DFT results

With detailed balance with unit sticking on rev-vdW-DF2, we obtain for CH<sub>3</sub>F_ads on molybdenum (111) (remark: this method missed its lab check on binding energies) a log10 of the desorption rate constant in s⁻¹ (200 °C) of 10.8, a log10 of the desorption rate constant in s⁻¹ (300 °C) of 11.3 and a log10 of the desorption rate constant in s⁻¹ (400 °C) of 11.7. Calculations on the ferroelectric orthorhombic phase of ZrO<sub>2</sub> with 12.5% Ce on cation sites, the dopants filling neighbouring cation layers perpendicular to [010] one after another (σ = 0, Zr<sub>28</sub>Ce<sub>4</sub>O<sub>64</sub> supercell) with r²SCAN (remark: not checked against measurements) yield a mean optical permittivity of 5.28.